DFT results

TiTa4Mo (C2/m) (-1.5% uniaxial strain along [100]) was studied in DFT-HSE06, where its theoretical bandgap energy equals 0.00 eV.
Within DFT-r2SCAN, AlTa2C MAX phase (P63/mmc) (under biaxial strain of +2.4% in the (10-10) plane) is found to have a theoretical bandgap energy of 0.00 eV. Experiment gives unstrained AlTa2C (211 MAX phase, P63/mmc) a band gap of 0 eV (a metal, no gap).
Within HISS, Al4Pd5Ag (P4/mmm) is found to have a theoretical bandgap energy of 0.00 eV.
Within DFT-HSE06, Cu4Zn2Pt (I4/mmm) is found to have a theoretical bandgap energy of 0.00 eV.
RhFe (Pmma) was studied in WC (remark: not the ground state), where its theoretical bandgap energy equals 0.00 eV.
InNiPt2 (P4/mmm) was studied in WC, where its theoretical bandgap energy equals 0.00 eV.
InGaB2Sb4 (Amm2) was studied in AM05, where its theoretical bandgap energy equals 0.00 eV.
HfZnLa2O6 (R-3) (using the La2ZnPtO6 cell parameters) was studied in RS-DDH, where its theoretical bandgap energy equals 6.23 eV.